Simulation summary

| crystal | case | method | remark | reaction energy (each species adsorbed separately) [eV] |
|---|---|---|---|---|
| reaction Ir(MeCp)(cod)* + O* → Ir(cyclo[CCH2CH2CHCHCH2CH2CH])(MeCp)* + OH* on Ir(100) | cod: 1,5-cyclooctadiene | rev-vdW-DF2 | this method puts whole depositions too far uphill; an adsorbate's ring lies on the surface, and has nearly left its metal | -3.48 |
| Si$_{3}$H$_{8}$(ads) → SiH$_{3}$SiH$_{2}$(ads) + SiH$_{3}$(ads) on Mo$_{3}$Si(110) (Si termination, I precoverage 5.9 nm⁻²) | surface cell area 1.35 nm² | RPBE//rev-vdW-DF2 | not checked against measurements; it may split as it lands; an adsorbed state may be short-lived | 1.59 |
| the reaction W(CH3)(CH)* → W(CH)* + CH3* on W(110) | - | optB88-vdW//rev-vdW-DF2 | this method puts whole depositions too far uphill | 0.20 |
| elementary step SiBr$_{3}$N(CH$_{3}$)$_{2}$* + * → SiBr$_{2}$N(CH$_{3}$)$_{2}$* + Br* on Mo$_{5}$Si$_{3}$(110) with Si termination | - | optB88-vdW//rev-vdW-DF2 | not checked against measurements | -1.79 |